Calculated properties

## O at a subsurface interstitial site of the Si/Ti-terminated Ti5Si3(0001) surface, O adlayer at 4.2 at./nm² (2 at./cell), most weakly held atom buried at its energetically preferred site 2.15–4.3 Å down, rest of the layer still on the surface
rev-vdW-DF2 results
remark: run without spin, though it may be magnetic
vertical offset of O above the highest atoms of the clean substrate: -3.86 Å
nearest O–Ti separation: 2.16 Å
r(O···O) to the closest other O in the layer: 4.61 Å
Bader effective charge of O: -1.38 e